The (010) surface of Cu2CdSiSe3Te [Cm] (4.1 Å film) was studied in HSE, where its electron affinity equals 3.62 eV.

The (100) surface of monoclinic LiAuS₂ [C2/m] (6.7-Å-thick slab) was studied in MS0, where its electron affinity equals 5.01 eV.